| formula | space group | case | theory | remark | result |
|---|---|---|---|---|---|
| process e⁻ + ReO(NH2) → ReO + NH2⁻ (dissociative attachment, gas phase) | - | - | r²SCAN-D4//ωB97X-D3(BJ) | not checked against measurements; a ground state's spin is unsure; lacks the spin-orbit correction | 0 K thermochemical limit for the reaction 3.78 eV |
| MgO | Fm-3m | interstitial H next to interstitial H, charge 0, C3v symmetry, local vibrational mode: the 2nd highest of 4, a hindered rotation of H2, far from harmonic, 2-fold degenerate | DFT-r2SCAN | the structure may be metastable in r2SCAN; the structure changed as it relaxed | harmonic isotopic wavenumber shift for H → D substitution at both H sites of the defect -469.2 cm⁻¹; harmonic H/D frequency ratio with both H atoms of the defect replaced by D 1.410 |
| amorphous Al2O3 surface with an OH density of 7.2 nm⁻² | - | reaction Mo(CO)6 → Mo(CO)5* + CO at a full inhibitor layer of iodoethane (bound by EtI + H* → C2H5* + HI; 4.5 per nm²), 1.11 nm² supercell, gas pressure 10 Pa | transition-state theory on HSE06-D3(BJ)//r²SCAN+rVV10 | not checked against measurements; no saddle was found; one patch of a glass that a learned potential made; the products lie above the transition state; the slab has a lower form; with estimated vibrations | log10 of the net rate per site in s⁻¹ at 150 °C, ignoring competing reactions -18.8; log10 of the net rate per site in s⁻¹ at 250 °C, ignoring competing reactions -15.2; log10 of the net rate per site in s⁻¹ at 350 °C, ignoring competing reactions -12.7 |
| hexagonal wurtzite Al0.75Sc0.25N with a cation-site Ca fraction of 4.17% and an anion-site O fraction of 4.17% | - | unstressed, disorder represented by a single Al34Sc12Ca2N46O2 quasirandom cell | DFT-PBEsol | - | basal-plane static dielectric constant at fixed strain 9.70; static k value along c at fixed strain 13.35 |
| amorphous oxide with a metal composition of In:Ga:Zn = 4:2:3 | - | O atom (bonded to 3 In and 1 Ga; 3.94 Å from the defect) (the higher in shift of 2 such) at an O vacancy holding two H (charge +2; as one H on metal and a hydroxyl; the missing O was bonded to 4 In; nearest metals In at 2.1 Å, In at 2.3 Å, In at 2.6 Å, In at 2.6 Å and In at 3.3 Å) | DFT-r2SCAN | not checked against measurements; a learned potential made the glass; without the cell's charged background, about 0.2 eV higher per unit of positive charge; with the core hole its sign may differ | O 1s binding energy shift in the initial-state approximation, relative to the O mean in the pristine film 0.54 eV; initial-state contribution to the O 1s binding energy shift, referenced to the same atom with no defect present 0.06 eV |
| Ag located at the Σ5 (001) twist grain boundary of fcc Rh | - | one impurity atom per 0.72 nm² | RPBE | only its sign in r2SCAN was checked against measurements | change in ideal work of separation per segregant atom, Rice-Wang thermodynamic model, segregant at its most favourable site on either fracture surface (negative if embrittling) -0.64 eV |
| oxygen vacancy near the a-ZrO2/a-Al2O3 interface | - | 5.2 Å deep in a-Al2O3 from interface 2, bonded to 3 Al, for EF at the valence band edge of a-ZrO2 and O2 molecules as the reservoir | DFT-r2SCAN | one site in one model; not checked against measurements | ΔEf, charge state +1 3.63 eV; ΔEf, charge state 0 6.42 eV |
| InGaZnO4 (amorphous, quench rate = 270 K/ps) | - | O atom (bonded to 1 In, 1 Ga and 2 Zn; 3.85 Å from the defect) at interstitial H (charge -1; as H on metal; nearest metals Ga at 1.8 Å, Zn at 1.8 Å, Zn at 2.0 Å, Ga at 2.7 Å and In at 3.5 Å) | DFT-r2SCAN | such values missed their lab check; a learned potential made the glass; usually not the lowest form at this charge | electric quadrupole coupling constant C_Q of the O-17 nucleus -1.80 MHz; ηQ 0.57 |
| ZrO2 (Pca2₁) | - | (111) thin film, -3% biaxial misfit strain, collective polarization reversal with the roles of the polar and spacer layers interchanged | r²SCAN+rVV10 | not checked against measurements; the path passes a structure below both polar states | barrier height for polarization switching 22.8 meV per formula unit |
| gas-phase dissociative ionization e⁻ + Nb(NtBu)H → NbH + NtBu⁺ (rearranged) + 2 e⁻ | - | - | r²SCAN-D4//ωB97X-D3(BJ) | not checked against measurements | 0 K thermochemical limit for the reaction 11.15 eV |
| pristine (100) surface of TiN | - | reaction GaMe3 → GaMe2* + Me* (GaMe3 = trimethylgallium), 1.16 nm² of surface per supercell | r²SCAN+rVV10 | not checked against measurements | energy change of reaction from isolated reactants to adsorbed products -0.92 eV |
| rhombohedral barium metatitanate | - | Al_i | DFT-r2SCAN | - | Q_Bader(Al), q = +3 2.54 e |
| bixbyite yttrium sesquioxide | - | vacancy-mediated boron diffusion on the yttrium sublattice, path: the lowest for long-range travel, charge -3 | DFT-PBEsol | a rival form or path lies close; not checked against measurements | pressure derivative of the migration barrier, dE_m/dP 4.4 Å^3; biaxial strain sensitivity of the activation energy for migration, (001) plane, tension positive, signed minimum over orientations -309 meV/%; maximum ∂Em/∂ε_biax over orientations, (001) plane, tensile strain positive 106 meV/%; lower limit over orientations of the slope of hopping barrier versus tensile strain, uniaxial loading along [110] -236 meV/%; highest change in migration barrier per unit tensile strain over all orientations, uniaxial stress along [110] 88 meV/% |
| isolated As⁰–Te⁰ atom pair | - | lowest electronic state obtained, classical binary collision, repulsive part of the potential only, tellurium on arsenic at rest, incident energy in the lab frame | scalar-relativistic r²SCAN | not checked against measurements | nuclear contribution to the stopping cross section at 270 eV 615 eV Å²; nuclear contribution to the stopping cross section at 811 eV 1160 eV Å²; nuclear contribution to the stopping cross section at 2703 eV 2160 eV Å²; nuclear contribution to the stopping cross section at 8109 eV 3380 eV Å² |
| gas-phase dissociation SiF3(Me-amd)⁻ → SiF2(Me-amd)⁻ (rearranged) + F | - | Me-amd: N,N'-dimethylacetamidinato | ωB97M-V//ωB97X-D3(BJ) | not checked against measurements; the ion is at best metastable; a dipole-bound anion wouldn't show in this basis | dissociation energy D_0 5.09 eV |
| interstitial H in amorphous In-Ga-Zn oxide (In:Ga:Zn = 3:2:1) | - | mean over O sites bonded to 3 In + 1 Zn | DFT-r2SCAN | a learned potential made the glass; not checked against measurements | energy referenced to the average over O sites, charge +1 -0.03 eV |
| gas-phase reaction CH3C(O)OH + Si(OCH3)(OSiH3)3 → Si(OH)(OSiH3)3 + CH3OC(CH3)O | - | second reactant: a molecular model of a methoxy group; surface modeled: silica | PW6B95-D3(BJ)//ωB97X-D3(BJ) | not checked against measurements | 298 K activation enthalpy for the singlet channel measured from the separated-reactant asymptote 235.4 kJ mol⁻¹ |
| a-SiN:H with 20 at.% H (Si44N62H26 model) | - | reaction Si-N + NH3 → Si-NH2 + H-N of one molecule with one Si-N bond, for one 1.72 Å Si–N linkage taken as typical, its attacked Si having 4 bonds to N and its outgoing N bridging 3 Si at 123° and 147° to the linkage, computed at the transition state | r²SCAN+rVV10 | the glass is a bond-switching model; other bonds change too; the attacked bond doesn't fully break | imaginary-mode wavenumber with the rest of the host held rigid 679 cm⁻¹; Si–N distance (attacked atom to leaving atom) 1.83 Å; d(Si–N) between the attacked atom and the N from the molecule 2.42 Å; N(molecule)–H(transferred) distance 1.58 Å; leaving N–transferred H separation 1.07 Å |
| amorphous SiO2 with 4.1 Si-CH3 per nm² | - | C atom (in a molecule with no bond to the surface; bonded to H and 2 C; one of 5 alike) of intact adsorbed benzaldehyde, coverage 0.69 per nm² | PBEsol ΔSCF on r²SCAN+rVV10 geometries | its lab check passed, but had no case like this; one small patch, and a learned potential made the glass; at best metastable, as a reacted form is lower | C 1s core-electron binding energy (CEBE) from the adsorbate-free substrate's vacuum level on a scale anchored to one measured line 289.70 eV |
| hafnium zirconate | Pc | H_i, alloy with ordered site occupancies, energetically preferred defect structure taken separately for each charge | DFT-HSE06 | not checked against measurements | ΔEf (q = +1, EF = E_VBM) at a hydrostatic volume change ΔV/V0 = -1.5% 36 meV; ΔEf (q = +1, EF = E_VBM) at a hydrostatic volume change ΔV/V0 = +1.5% -41 meV; change in defect formation energy at -2% biaxial strain in the (001) plane for charge state +1, with the Fermi level at the VBM 63 meV; change in defect formation energy at +2% biaxial strain in the (001) plane for charge state +1, with the Fermi level at the VBM -65 meV; change in defect formation energy at -1% strain under uniaxial stress along [100], charge state +1, Fermi level at the VBM 36 meV; change in defect formation energy at +1% strain under uniaxial stress along [100], charge state +1, Fermi level at the VBM -32 meV |
| bixbyite scandium sesquioxide | - | N_O, charge state -1 | DFT-r2SCAN | - | q_Bader(O) averaged over 2 atoms 3.4 Å from the defect center -1.38 e; q_Bader(O) for one atom 4.3 Å from the defect center -1.39 e |
| gas-phase dissociative ionization e⁻ + Sc(MeCp)3 → Sc(MeCp)2 + MeCp⁺ + 2 e⁻ | - | - | ωB97M-V//ωB97X-D3(BJ) | not checked against measurements; a ground state's spin is unsure | 0 K thermochemical limit for the reaction 11.00 eV |
| loss of F⁻ from CoOF on gas-phase electron attachment to leave neutral CoO | - | - | ωB97M-V//ωB97X-D3(BJ) | not checked against measurements | 0 K thermochemical limit for the reaction 1.58 eV |
| iridium monosilicide | Pnma | freestanding 0.42-nm-thick (101)-oriented thin film, 6 atomic layers thick, Ir surface and Si subsurface layers on each side, 0.21 Å apart before relaxation | DFT-r2SCAN | this method missed its lab check on elements' work functions; partly reconstructed from the ideal cut | workfunction ϕ 5.10 eV |
| bare C54-TiSi2(001) | - | reaction HfCl4 → HfCl3* + Cl* at a full inhibitor layer of pyridine (bound by pyridine → C5H4N* + H*; 3.8 per nm²), less one molecule per cell,, 1.57 nm² cell | optB88-vdW//r²SCAN+rVV10 | not checked against measurements; a higher saddle may lie on the way; the slab has a lower form | TS energy relative to separated reactants -0.46 eV; activation barrier from the adsorbed state 0.65 eV; ΔE‡ shift of the TS level by the inhibitor (inhibited − uninhibited, best site on each) 2.75 eV |
| Y6Pt13Ga4 | Im-3m | r2SCAN structure | DFT-HSE06 | - | ballistic conductance per unit area across the (001) plane 0.234 ×10¹⁵ S/m²; ballistic conductance per unit area across the (110) plane 0.238 ×10¹⁵ S/m²; ballistic conductance per unit area across the (111) plane 0.241 ×10¹⁵ S/m² |
| isolated Mg⁰–Hg⁰ atom pair | - | best candidate found for the electronic ground state | scalar-relativistic r²SCAN | - | ε_HOMO(R = 0.25 Å) -3.39 eV; ε_HOMO(R = 0.3 Å) -4.03 eV; ε_HOMO(R = 0.35 Å) -4.42 eV; ε_HOMO(R = 0.4 Å) -6.07 eV; ε_HOMO(R = 0.45 Å) -5.92 eV; ε_HOMO(R = 0.5 Å) -5.51 eV |
| amorphous oxide with a metal composition of In:Ga:Zn = 2:1:1 | - | O atom (neighbours Ga at 1.88 Å (which has 4 O), Zn at 1.94 Å (4 O), Zn at 2.14 Å (4 O), Zn at 2.20 Å (4 O)), quenched structure 4, no defects, broadening of 1 eV, energy axis shifted so the ZnO peak matches experiment | r²SCAN with a full core hole | such values missed their lab check; a learned potential made the glass | O K-edge absorption threshold (taken at a cross-section of 0.25 Mb) 532.08 eV; intensity-weighted mean energy of the O K-edge absorption (528–548 eV) 538.55 eV; photon energy of the 1st of 3 absorption maxima at the oxygen K edge 534.3 eV; energy of the 2nd of 3 maxima in the oxygen K-edge X-ray absorption spectrum 538.9 eV; O K-edge absorption peak energy (3rd of 3 peaks) 543.2 eV |
| V5SiB2 T2 phase | - | structure optimized with r2SCAN | DFT-HSE06 | - | ballistic conductance per unit area across the (001) plane 0.497 ×10¹⁵ S/m²; ballistic conductance per unit area across the (100) plane 0.425 ×10¹⁵ S/m²; ballistic conductance per unit area across the (110) plane 0.419 ×10¹⁵ S/m²; ballistic conductance per unit area across the (101) plane 0.438 ×10¹⁵ S/m²; ballistic conductance per unit area across the (111) plane 0.436 ×10¹⁵ S/m² |
| amorphous oxide with a metal composition of In:Ga:Zn = 1:3:2 | - | Zn atom (bonded to 4 O; 3.83 Å from the defect) at an O vacancy holding one H (charge +1; as H on metal; the missing O was bonded to 1 In, 1 Ga and 2 Zn; nearest metals Ga at 1.7 Å, Zn at 2.1 Å, Zn at 2.3 Å, In at 2.8 Å and Ga at 3.5 Å) | DFT-r2SCAN | not checked against measurements; a learned potential made the glass; without the cell's charged background, about 0.2 eV higher per unit of positive charge; with the core hole its sign may differ | Zn 1s binding energy shift in the initial-state approximation, relative to the Zn mean in the pristine film 0.01 eV; initial-state contribution to the Zn 1s binding energy shift, referenced to the same atom with no defect present 0.24 eV |
| diamond cubic elemental silicon | Fd-3m | vanadium at a substitutional site, total magnetic moment 1 μB for q = 0 and 2 μB for q = -1 | HISS | the spin is unsure; such values missed their lab check | emission FWHM at 0 K for electron capture in charge state 0 0.08 eV; emission linewidth at 0 K for hole capture by the -1 charge state 0.08 eV |
| gas-phase reaction MoH2Cp2 → MoHCp2 + H | - | - | r²SCAN+rVV10//PBE0-D3(BJ) | not checked against measurements | molar enthalpy of reaction at 298 K 276.5 kJ mol⁻¹ |